| crystal | case | theory | BE(Mo 3d5/2) relative to the Fermi edge with single-line experimental calibration [eV] | ΔEB(Mo 3d5/2) relative to the substrate line [eV] | Mo 3d5/2 BE shift from the substrate line (initial-state part only) [eV] | Mo 3d5/2 final-state shift vs. the substrate line [eV] |
|---|---|---|---|---|---|---|
| Mo(110), with half a layer of O in threefold hollows (2×1) | surface Mo atom (bonded to O and 10 Mo, and to O of the adsorbate; 1.1 Å below the adsorbate-free surface's top heavy atom) beside intact adsorbed acetone, coverage 0.89 per nm² | r2SCAN ΔSCF on r2SCAN+rVV10 geometries | 228.22 | 0.32 | 0.46 | -0.14 |